Computed values

## SrBi2Sb in P4/mmm
r2SCAN+rVV10 results
average Bader volume of Sr: 19.4 Å^3
average Bader volume of Bi: 34.0 Å^3
average Bader volume of Sb: 35.3 Å^3

## Ga3MgLa in Cmcm
r2SCAN meta-GGA results
average Bader volume of La: 23.6 Å^3
average Bader volume of Mg: 8.3 Å^3
average Bader volume of Ga: 26.9 Å^3

## BaCsAs in Pnma
r2SCAN+rVV10 results
average Bader volume of Cs: 40.2 Å^3
average Bader volume of Ba: 31.2 Å^3
average Bader volume of As: 49.5 Å^3

## perovskite RhScO3
r2SCAN meta-GGA results
average Bader volume of Sc: 8.4 Å^3
average Bader volume of Rh: 11.4 Å^3
average Bader volume of O: 10.7 Å^3

## In4Cu2Sc3 in C2/m
r2SCAN meta-GGA results
average Bader volume of Sc: 12.9 Å^3
average Bader volume of Cu: 18.9 Å^3
average Bader volume of In: 25.9 Å^3

## LiPt in P-6m2
r2SCAN meta-GGA results
average Bader volume of Li: 3.2 Å^3
average Bader volume of Pt: 24.0 Å^3

## TlAsP2Se6 in P21
r2SCAN+rVV10 results
average Bader volume of Tl: 29.7 Å^3
average Bader volume of As: 20.7 Å^3
average Bader volume of P: 15.0 Å^3
average Bader volume of Se: 31.1 Å^3

## Sc3Ni8Sn in P3m1
r2SCAN meta-GGA results
average Bader volume of Sc: 10.5 Å^3
average Bader volume of Ni: 13.8 Å^3
average Bader volume of Sn: 18.8 Å^3

## Pd8Nb2As in Immm
r2SCAN meta-GGA results
average Bader volume of Nb: 13.1 Å^3
average Bader volume of Pd: 16.7 Å^3
average Bader volume of As: 13.9 Å^3

## NaTe3 in P-3c1
r2SCAN+rVV10 results
average Bader volume of Na: 9.9 Å^3
average Bader volume of Te: 39.4 Å^3

## Mn2FeSi in F-43m
r2SCAN meta-GGA results
average Bader volume of Mn: 10.5 Å^3
average Bader volume of Fe: 11.3 Å^3
average Bader volume of Si: 12.9 Å^3

## CaCoGa5 in P4/mmm
r2SCAN meta-GGA results
average Bader volume of Ca: 12.3 Å^3
average Bader volume of Co: 14.3 Å^3
average Bader volume of Ga: 18.6 Å^3

## Ga3AuLa3Ge2 in P-62m
r2SCAN meta-GGA results
average Bader volume of La: 23.0 Å^3
average Bader volume of Au: 25.4 Å^3
average Bader volume of Ga: 20.5 Å^3
average Bader volume of Ge: 26.8 Å^3

## Sc4C2SbTe in P-6m2
r2SCAN meta-GGA results
average Bader volume of Sc: 10.6 Å^3
average Bader volume of C: 19.1 Å^3
average Bader volume of Sb: 33.0 Å^3
average Bader volume of Te: 31.1 Å^3

## SnAg2CaSe4 in Imma
r2SCAN meta-GGA results
average Bader volume of Ag: 19.7 Å^3
average Bader volume of Ca: 13.4 Å^3
average Bader volume of Sn: 18.8 Å^3
average Bader volume of Se: 28.9 Å^3

## UGd3O4Br4 in Amm2
r2SCAN+rVV10 results
average Bader volume of Gd: 15.6 Å^3
average Bader volume of U: 19.9 Å^3
average Bader volume of O: 12.1 Å^3
average Bader volume of Br: 31.9 Å^3

## RhTi5 in Cmmm
r2SCAN meta-GGA results
average Bader volume of Ti: 14.6 Å^3
average Bader volume of Rh: 24.6 Å^3

## Sn3PdRh5 in P63/mcm
r2SCAN meta-GGA results
average Bader volume of Rh: 16.5 Å^3
average Bader volume of Pd: 16.0 Å^3
average Bader volume of Sn: 15.0 Å^3

## BaCu2(PO4)2 in P-1
r2SCAN+U results
average Bader volume of Ba: 24.5 Å^3
average Bader volume of Cu: 8.9 Å^3
average Bader volume of P: 2.8 Å^3
average Bader volume of O: 14.1 Å^3

## CaTiSnP3O12 in R3c
r2SCAN+U results
average Bader volume of Ca: 13.4 Å^3
average Bader volume of Ti: 8.1 Å^3
average Bader volume of Sn: 9.6 Å^3
average Bader volume of P: 2.8 Å^3
average Bader volume of O: 16.4 Å^3

## WNiRh2 in I4/mmm
r2SCAN meta-GGA results
average Bader volume of W: 13.3 Å^3
average Bader volume of Ni: 10.8 Å^3
average Bader volume of Rh: 14.7 Å^3

## V2Mo6Cr in P-3m1
r2SCAN meta-GGA results
average Bader volume of V: 11.2 Å^3
average Bader volume of Mo: 16.3 Å^3
average Bader volume of Cr: 11.7 Å^3

## Ni2CaSi in Pmmn
r2SCAN meta-GGA results
average Bader volume of Ca: 14.4 Å^3
average Bader volume of Ni: 17.2 Å^3
average Bader volume of Si: 18.4 Å^3

## Sc2YCaS4 in P2/m
r2SCAN meta-GGA results
average Bader volume of Ca: 12.5 Å^3
average Bader volume of Y: 15.1 Å^3
average Bader volume of Sc: 11.1 Å^3
average Bader volume of S: 26.8 Å^3

## Ta6S in P-1
r2SCAN meta-GGA results
average Bader volume of Ta: 17.6 Å^3
average Bader volume of S: 16.5 Å^3

## C9H14AgN3O5 in P-1
r2SCAN+rVV10 results
average Bader volume of Ag: 22.0 Å^3
average Bader volume of C: 9.1 Å^3
average Bader volume of O: 16.2 Å^3
average Bader volume of N: 10.8 Å^3
average Bader volume of H: 4.7 Å^3

## BiRh4Sr2Sb3 in P-4m2
r2SCAN meta-GGA results
average Bader volume of Sr: 18.9 Å^3
average Bader volume of Rh: 22.5 Å^3
average Bader volume of Bi: 24.6 Å^3
average Bader volume of Sb: 24.6 Å^3

## Pt2CaO6 in P-31m
r2SCAN meta-GGA results
average Bader volume of Ca: 12.2 Å^3
average Bader volume of Pt: 12.0 Å^3
average Bader volume of O: 13.3 Å^3

## TiNb3Ga2 in Cmmm
r2SCAN meta-GGA results
average Bader volume of Ti: 11.3 Å^3
average Bader volume of Nb: 17.5 Å^3
average Bader volume of Ga: 18.1 Å^3

## Cu5Pt6Pd in P2/m
r2SCAN meta-GGA results
average Bader volume of Pd: 13.8 Å^3
average Bader volume of Pt: 16.8 Å^3
average Bader volume of Cu: 10.2 Å^3

## Yb4Ge3Si in Pmm2
r2SCAN meta-GGA results
average Bader volume of Yb: 17.7 Å^3
average Bader volume of Ge: 27.9 Å^3
average Bader volume of Si: 27.0 Å^3

## ScTe in P4/nmm
r2SCAN+rVV10 results
average Bader volume of Sc: 12.8 Å^3
average Bader volume of Te: 37.3 Å^3